- O vacancy with added 2 H near the interface of La-doped HfO2/SiO2 on Si(001), depth 0.2 Å in the amorphous HfO₂, from interface 2 (the first interface between SiO₂ and HfO₂): HSE06 (remark: one site in one model; includes a wider rearrangement of the stack; a lower structure may be missing; not checked against measurements) binding energy (positive if bound) relative to 2 separate atoms of interstitial H 4.2 Å into the amorphous HfO2 (Fermi level at mid-gap of Si) -0.27 eV, binding energy (positive if bound) relative to 2 separate atoms of interstitial H 4.2 Å into the amorphous HfO2 (Fermi level at the CBM of Si) -1.08 eV